{"formula": "monoclinic AuK2AsS4", "sg": "P2_1/m, no. 11", "xc": "r2SCAN+rVV10", "effective electron mass in the b direction [m0]": 0.22, "electron mass 11° off the [101] direction [m0]": 0.66, "electron mass 10° off the [10−1] direction [m0]": 0.86}
{"formula": "monoclinic AlLaSe2", "sg": "Pm, no. 6", "xc": "DFT-HSE06", "computed E_gap [eV]": 0.6}